compound & space group & case & functional & remark & result \\
\hline
bare GaAs(110) & - & Si atom (bonded to N and 3 C; one of 2 alike) of intact adsorbed SiMe3(NHSiMe3), coverage 0.74 per nm² & r2SCAN ΔSCF on r2SCAN+rVV10 geometries & its lab check passed, but had no case like this & E_B(Si 2p3/2) (adsorbate-free surface E_vac = 0, calibrated to one experimental line) 106.20 eV \\
a-SiO₂ slab with a surface OH concentration of 4.1 per nm² & - & reaction O-H* + O-Pd(acac)* → (O)2Pd* + Hacac (later ligand exchange; following O-H* + Pd(acac)2 → O-Pd(acac)* + Hacac; the grafted Pd is bonded to one O and one OH of the surface), 1.45 nm² surface cell & r2SCAN+rVV10 & this method missed its lab check on barriers; may be largely strain; one patch of a glass that a learned potential made & forward barrier relative to the initial state of the path 1.04 eV; reverse activation barrier E_a,r with respect to the adsorbed products 0.13 eV \\
non-crystalline Ga-Zn oxide of metal composition Ga:Zn = 5:1 & - & O atom (neighbours Ga at 1.89 Å (which has 3 O), Ga at 1.98 Å (5 O), Ga at 2.06 Å (5 O); 3.02 Å from the defect) at an O vacancy (charge 0; the missing O was bonded to 3 Ga and 1 Zn; nearest metals Ga at 1.4 Å, Ga at 1.8 Å, Zn at 2.6 Å, Ga at 2.8 Å and Ga at 3.5 Å), spectral broadening 1 eV, measured ZnO peak used as the energy calibration standard & LAK with a full core hole on r2SCAN geometries & such values missed their lab check; a learned potential made the glass; includes a lasting rearrangement of the glass & O K-edge absorption threshold (taken at a cross-section of 0.25 Mb) 531.80 eV; absorption-weighted mean photon energy ⟨E⟩ at the O K edge from 528 to 548 eV 538.70 eV; O K-edge XAS peak position (1st of 3 peaks) 534.3 eV; hν at the 2nd of 3 O K-edge absorption maxima 539.3 eV; O K-edge absorption peak energy (3rd of 3 peaks) 546.8 eV \\
amorphous In-Zn oxide (In:Zn = 5:1) & - & O atom (bonded to 4 In; 3.52 Å from the defect) at an O vacancy with one H 2.1 Å away (charge -1; as H on metal; the missing O was bonded to 3 In; the metals nearest to the vacant site are In at 1.7 Å, In at 1.8 Å, In at 2.2 Å, In at 3.6 Å and In at 3.9 Å) & DFT (r2SCAN) & not checked against measurements; a learned potential made the glass; the structure isn't a minimum in HSE06; metals trap two of the electrons, and in HSE06 such forms are almost never as stable as charge +1; without the cell's charged background, about 0.2 eV higher per unit of positive charge; with the core hole its sign may differ & ΔE_B(O 1s, initial state) with respect to the pristine-film O average 0.31 eV; ΔE_B(O 1s, initial state) with respect to the same site in the defect-free cell 0.41 eV \\
SiH₃N(CH₃)₂* on Si-terminated C54-TiSi₂(111) with 1.7 preadsorbed C₆H₆* per nm² & - & 1.82 nm² surface supercell & rev-vdW-DF2 & this method missed its lab check on clean surfaces; an adsorbed state may be short-lived; the clean surface's cell may differ in width & change in adsorption energy relative to the clean surface (positive = weaker binding) -0.02 eV \\
clean p(2×2)-reconstructed Si(100) surface with asymmetric dimers & - & band of the antisymmetric C-H stretch of CH3 bonded to N (the lower in wavenumber of 2 such; 2 modes per cell) at the reacting site after the step SiMe3(NMe2) → SiMe3* + NMe2*, 1.2 nm² supercell & r2SCAN+rVV10 & not checked against measurements; the product may have lower forms & IR intensity per cell from the dynamic dipole normal to the surface 20 km/mol \\
RuAl & Pm-3m & Ti-O pair (Ti on Al's site and interstitial O), CsCl type structure, 108-site supercell, 1.92 Å apart, sharing no host neighbours, O beside 1 Al & DFT (r2SCAN) & not checked against measurements & E_b (positive if bound) 0.243 eV \\
layered hexagonal (held flat) AlN with Ca on 16.7% of the cation sites and Hf on 16.7% of the cation sites & - & clamped to the wurtzite phase's (0001) plane at +3% biaxial strain, one quasi-random Al32Ca8Hf8N48 cell & r2SCAN+rVV10 & not checked against measurements & a-axis lattice constant 3.397 Å; unit-cell edge c 4.492 Å \\
protonolysis reaction Sn(CH₃O)Cl₃(g) + CH₃OH(g) → Sn(CH₃O)₂Cl₂(g) + HCl(g) & - & - & transition-state theory with Eckart tunneling on ωB97M-V//ωB97X-D3(BJ) & this method missed its lab check on rates & log₁₀ of the second-order rate constant (cm³ molecule⁻¹ s⁻¹) in the infinite-pressure limit at 100 °C -20.9; log₁₀ of the second-order rate constant (cm³ molecule⁻¹ s⁻¹) in the infinite-pressure limit at 200 °C -19.6; log₁₀ of the second-order rate constant (cm³ molecule⁻¹ s⁻¹) in the infinite-pressure limit at 300 °C -18.8; log₁₀ of the second-order rate constant (cm³ molecule⁻¹ s⁻¹) in the infinite-pressure limit at 400 °C -18.1 \\
sapphire (Al₂O₃) & - & Hᵢ-Zn_{Al} complex, lowest-energy configuration for each charge state & HSEsol & the supercell may bias an open shell's anisotropy; not checked against measurements & change in formation energy per unit tensile biaxial strain in the (001) plane for charge state +2 with the Fermi level at the valence band maximum -132 meV/%; rate of change of the formation energy with uniaxial-stress tensile strain along [100], q = +2, Fermi energy at the valence band edge, lowest value over orientations -65 meV/%; max. dE_f/dε over orientations (uniaxial stress ∥ [100], tensile ε > 0, q = +2, E_F = E_VBM) -37 meV/% \\
non-crystalline In-Zn oxide of metal composition In:Zn = 2:1 & - & O atom (of a hydroxyl; neighbours Zn at 2.05 Å (which has 4 O), In at 2.21 Å (6 O), Zn at 2.30 Å (5 O); H at 0.996 Å; 1.0 Å from the defect) at interstitial H (charge +1; as a hydroxyl; nearest metals Zn at 2.4 Å, In at 2.7 Å, In at 2.7 Å, Zn at 2.8 Å and In at 2.9 Å), spectral broadening 1 eV, measured ZnO peak used as the energy calibration standard & r2SCAN with a full core hole & such values missed their lab check; a learned potential made the glass; includes a lasting rearrangement of the glass & O K-edge absorption threshold (taken at a cross-section of 0.25 Mb) 533.55 eV; absorption-weighted mean photon energy ⟨E⟩ at the O K edge from 528 to 548 eV 539.16 eV; O K-edge XAS peak position (1st of 2 peaks) 536.0 eV; hν at the 2nd of 2 O K-edge absorption maxima 539.0 eV \\
CuBr (110) surface & - & vacancy left by removing a top Cu atom (originally bonded to 3 Br) and 1 Br, surface unit cell of 1.78 nm² & ωB97M-V//r2SCAN+rVV10 & not checked against measurements; the whole slab distorted, so it may not be the real surface & change in energy once the other metal atoms can change sites 0.13 eV \\
clean TiN(100) & - & reaction AlMe2* → AlMe* + Me* (further dissociation; following AlMe3 → AlMe2* + Me*; the grafted Al is bonded to one N of the surface), surface cell area 1.16 nm² & RPBE//r2SCAN+rVV10 & not checked against measurements; its electronic state is in doubt & reaction energy 0.99 eV \\
wurtzite GaN co-doped with Mg (25% of cation sites) and W (8.33% of cation sites) & - & zero stress, one Ga₃₂Mg₁₂W₄N₄₈ SQS supercell, best unconstrained minimum-energy path found for switching 48 f.u. & r2SCAN+rVV10 & - & V_TS per cation 24.30 Å^3; axial ratio c/a of the saddle-point configuration 1.607; calculated bandgap energy (at the transition state) 0.5 eV \\
gaseous MnCp(CO)(NH3)⁻ & - & in loosely held pieces, anion of: ammine(carbonyl)(cyclopentadienyl)manganese & ωB97M-V//ωB97X-D3(BJ) & spin-contaminated & spin multiplicity of the ground state 4 \\
baddeleyite-type HfO₂ & - & Cuᵢ-In_{Hf} complex, charge +1, spin 1/2, about C1 symmetry, nucleus: Hf with 7 O at 2.05 to 2.22 Å and 1 Cu at 2.58 Å, 2.58 Å from the atom with the most spin & hybrid DFT (HSE06) & hardly checked against measurements for such a metal; the isotropic part lacks core polarization & ¹⁷⁷Hf isotropic hyperfine parameter a_iso -5.18 MHz; axial part (A∥ − A_iso)/2 of the ¹⁷⁷Hf hyperfine tensor -0.29 MHz \\
clean (111) surface of rhodium & - & band of the symmetric Rh-O stretch of O bonded to C and three Rh (mixed with the skeletal bend at Rh bonded to O and 9 Rh; one mode per cell) at the reacting site before the step OMe* + H* → MeOH (earlier: MeOH dissociates at a bond to H), 1.0 nm² supercell & r2SCAN+rVV10 & not checked against measurements & IR intensity per cell from the dynamic dipole normal to the surface 1.0 km/mol \\
argutite (GeO₂) & - & point defect Auᵢ & DFT (r2SCAN) & the spin is unsure; a lower state may be missing & number of unpaired electrons per defect of charge +5 0.0; number of unpaired electrons per defect of charge +4 1; number of unpaired electrons per defect of charge +3 0.0; number of unpaired electrons per defect of charge +2 1; number of unpaired electrons per defect of charge +1 0.0; local magnetic moment on the Au atom in charge state +4, within its PAW sphere 0.37 μ_B \\
non-crystalline In-Ga oxide of metal composition In:Ga = 1:5 & - & O atom (bonded to 3 Ga; 3.46 Å from the defect) at an O vacancy (charge +2; the missing O was bonded to 3 Ga; nearest metals Ga at 1.9 Å, Ga at 2.2 Å, Ga at 2.8 Å, Ga at 3.0 Å and Ga at 3.3 Å) & LAK on r2SCAN geometries & such values missed their lab check; a learned potential made the glass; includes a lasting rearrangement of the glass & C_Q(¹⁷O) 5.55 MHz \\
H-terminated Si₀.₅Ge₀.₅(100)-(2×1), one H per dimer atom, with added O at 0.8 nm⁻² & - & recoil ejection of SiHO from the surface, kick along the outward normal to the group SiHO as a whole with ligands that it shared with its neighbours, which has 1 Si-Si, 1 Si-Ge and 1 O-Si bonds to the surface and whose Si lies 1.38 Å below the highest atom, 1.22 nm² cell at 0 K, one trajectory after a recoil of 10.59 eV & r2SCAN molecular dynamics & - & kinetic energy of SiHO along the surface normal at t = 90.25 fs 1.33 eV; kinetic energy of SiHO along the surface normal at t = 112.59 fs 1.04 eV; kinetic energy of SiHO along the surface normal at t = 136.32 fs 0.90 eV \\
wurtzite-type AlN doped with zinc on 4.17% of the cation sites and oxygen on 4.17% of the anion sites & - & σ = 0, Al₄₆Zn₂N₄₆O₂ SQS (one configuration), homogeneous P reversal, wurtzite → h-BN-like → inverted wurtzite & r2SCAN+rVV10 & - & half the switched polarization along c 133.1 μC cm⁻²; mean anion displacement relative to the cations 1.186 Å; effective charge of an anion over its travel -2.92 e \\
H interstitial near the amorphous HfO₂/amorphous Al₂O₃ interface & - & on the a-Al₂O₃ side, 1.1 Å from interface 1, bonds: 1 O at charge +1, 1 Al and 1 Hf at charge -1 & DFT (r2SCAN) & one site in one model; its depth differs with its charge; the same calculation in HSE06 missed its lab check & effective U for charge state 0 -2.97 eV \\
MgCl₂ (101̄4) surface & - & reaction Mg* + 2 Cl* + CNCH3(g) → Mg vacancy + MgCl2(CNCH3)(g) at a top Mg atom (originally bonded to 5 Cl), surface unit cell of 1.56 nm² & HSE06-D3(BJ)//r2SCAN+rVV10 & not checked against measurements & energy change of the overall reaction per etched atom 2.39 eV \\
single Pd adatom at a close-packed step of Ir(100) & - & - & DFT (PBEsol) & - & E(step foot) − E(terrace) -0.299 eV \\
(111) face of bare nickel & - & ordered monolayer of the sulfonic acid C4H10O3S (R-SO3H → RSO3* + ½ H2, R = butyl), molecules packed at 3.85 per nm², 1 to a cell & r2SCAN+rVV10 on rev-vdW-DF2 geometries & not checked against measurements & SAM formation energy per molecule vs the unfunctionalized surface and gas-phase precursor (negative if exothermic) -1.72 eV; bare-substrate work function 5.03 eV \\
MgO & - & point defect Pt_{Mg}, net magnetization 1 μB (q = +1), 2 μB (q = 0) & hybrid DFT (HSE06) & a lower electronic state was found; such energies were too low in their lab check & photon energy of vertical emission on electron capture at charge +1, if radiative 1.47 eV; vertical photoionisation energy for electron release from charge state 0 4.83 eV; vertical optical emission energy, defect to valence band, charge 0 before capture 1.71 eV; vertical photoionization energy for hole emission from charge state +1 5.07 eV \\
near-surface diffusion of O away from the bulk in Al/Ir-terminated IrAl(110) & - & subsurface (up to 2.15 Å deep) → surface, most stable site of each, for the weakest-bound O at 5.9 atoms/nm² (3/cell), others still adsorbed & rev-vdW-DF2 & not checked against measurements; metastable, as a structure with another adatom moved lies lower; rough, as the saddle is mainly a motion of other atoms; the saddle leads to a state with another adatom moved & zero-point vibrational energy (ZPVE) correction to the barrier height -0.02 eV \\
ordered Hf₀.₅Zr₀.₅O₂ & #7 & La_{Zr}-F_{O} complex, polar orthorhombic phase, Hf and Zr in alternate (001) planes, charge 0, on the O site with 2 Zr at 2.04 to 2.16 Å and 1 Hf at 2.13 Å, atom: O with 2 Hf at 2.11 to 2.23 Å, 1 Zr at 2.17 Å and 1 La at 2.39 Å, 2.4 Å from the defect & DFT (r2SCAN) & - & ground-state Bader charge of O -1.34 e; Δq_Bader(O) relative to the pristine bulk 0.00 e \\
surface reaction CH₃Cl_ads → CH₃_ads + Cl_ads on HfN(100), Hf/N termination & - & - & harmonic transition-state theory on rev-vdW-DF2 & this method missed its lab check on barriers & 200 °C forward rate constant, log10(k/s⁻¹) 12.1; 300 °C forward rate constant, log10(k/s⁻¹) 12.2; 400 °C forward rate constant, log10(k/s⁻¹) 12.3; log10(k_rev/s⁻¹) at 300 °C, per site at unit coverages -13.0; log10 of the reaction probability per incident gas molecule at 300 °C 0.0 \\
amorphous In-Ga-Zn oxide (In:Ga:Zn = 3:2:1) & - & O atom (neighbours Ga at 1.83 Å (which has 4 O), Ga at 1.88 Å (4 O), Ga at 1.92 Å (5 O); 2.4 Å from the defect) at an O vacancy (charge 0; the missing O was bonded to 2 In and 2 Ga; nearest metals In at 1.9 Å, Ga at 2.2 Å, In at 2.3 Å, Ga at 2.4 Å and In at 2.9 Å), 1 eV broadening, energy scale calibrated to ZnO's measured peak & LAK with a full core hole on r2SCAN geometries & such values missed their lab check; a learned potential made the glass & O K-edge absorption threshold (taken at a cross-section of 0.25 Mb) 532.87 eV; absorption-weighted mean photon energy ⟨E⟩ at the O K edge from 528 to 548 eV 538.92 eV; O K-edge XAS peak position (1st of 2 peaks) 536.9 eV; hν at the 2nd of 2 O K-edge absorption maxima 541.7 eV \\
first TS for cleaving the Si-N bond of a SiH(OH)₂-NHSiH₃ silicon nitride cluster with HF in the presence of HCl, in aqueous solution & - & 3 further explicit waters, etchant at 1 mol/L, its parts already together, associative path; at this point: Si-F forms and H transfer & ωB97M-V/SMD//B3LYP-D4 & - & Si-N WBO (bond to leaving group) 0.48; IAO charge on the central Si atom 1.63 e; q_IAO(leaving N) -0.95 e; Si-F Wiberg bond order (forming bond) 0.16 \\
dissociation of adsorbed CH₃CH(CH₃)OH to adsorbed CH₃CH(CH₂)OH and H on Mo(110) with 2.3 preadsorbed acetylacetonate ligands per nm² & - & 1.75 nm² cell, acac: acetylacetonate & harmonic transition-state theory on RPBE//rev-vdW-DF2 & the layer has a lower arrangement that the search missed; may be too fast, as any rise to the separated fragments isn't counted; the reactant is unbound in this method, so this means little & 200 °C forward rate constant, log10(k/s⁻¹) 4.2; 300 °C forward rate constant, log10(k/s⁻¹) 5.7; 400 °C forward rate constant, log10(k/s⁻¹) 6.8 \\